DFT results

1. trigonal Cl6CsMoNa (#149), +2.4% biaxial strain in the (0001) plane, other dimensions held: MACE-MPA-0 (machine-learned potential) energy relative to the unstrained cell 3.064 meV/atom, mean in-plane stress, positive in tension 0.543 GPa